Calculated properties

NiAgRu2 (P4/mmm)
functional: r2SCAN meta-GGA
elastic stiffness c13: 182.0 GPa
elastic stiffness c33: 273.2 GPa
elastic stiffness c44: 119.3 GPa
Drude plasma energy ħω_p averaged over directions: 6.427 eV
ω_p (basal plane): 7.096 eV
c-axis Drude plasma frequency: 4.818 eV

B2NP (I-42d)
functional: DFT (PBEsol)
elastic stiffness c13: 125.5 GPa
elastic stiffness c33: 462.1 GPa
elastic stiffness c44: 258.0 GPa
Poisson's ratio (Voigt–Reuss–Hill average): 0.146
hardness (Vickers, empirical estimate): 33.95 GPa
v_L (polycrystal): 12.91 km s⁻¹